DFT results

According to evGW@r²SCAN, tetragonal CuAsN$_2$ (space group I$\bar{4}$2d) (keeping the CuPN$_2$ lattice) has a calculated min. direct gap of 2.213 eV.